amorphous oxide with a metal composition of In:Ga:Zn = 1:3:2, mean spectrum of 8 random O atoms, pristine, quenched model 1, 1 eV broadening, energies calibrated against the measured ZnO peak | r2SCAN with half a core hole (remark: not checked against measurements; a learned potential made the glass) | peak cross-section of the O K-edge absorption (1st of 2 peaks): 1.09 Mb | peak cross-section of the O K-edge absorption (2nd of 2 peaks): 0.76 Mb
silicon, gold interstitial defect (Au_i), defect charge +1, carrier-phonon scattering not included | PBEsol (partly with r2SCAN force constants) + T-matrix and Boltzmann transport (remark: the same calculation in r2SCAN missed its lab check on dopants that give free carriers; rough, as it's largely extrapolated to long waves; from a small supercell, whose images affect the defect strongly; rough, as an atom is too loosely held to be harmonic) | lattice thermal conductivity at 300 K (1e21 defects/cm³): 11.7 W/(m K)
gas-phase reaction CCl4 → CCl3 + Cl | a collision-limit estimate on PBE0-D3(BJ) (remark: not checked against measurements) | log10 of an upper bound on the high-pressure rate constant in s⁻¹ (200 °C): -11.9 | log10 of an upper bound on the high-pressure rate constant in s⁻¹ (300 °C): -6.7 | log10 of an upper bound on the high-pressure rate constant in s⁻¹ (400 °C): -3.1
ferroelectric orthorhombic phase of ZrO2 with 6.25% Ce on cation sites, the dopants filling neighbouring cation layers perpendicular to [010] one after another, unclamped Zr30Ce2O64 supercell, homogeneous polarization inversion via centrosymmetric Pbcm, O shifting across the cation planes | r2SCAN+rVV10 (remark: not checked against measurements) | switching barrier: 131.2 meV per formula unit | energy of the reversed state relative to the start, with the dopants left in place: -0.1 meV per formula unit | spontaneous polarization (half the charge switched along c): 67.8 μC/cm²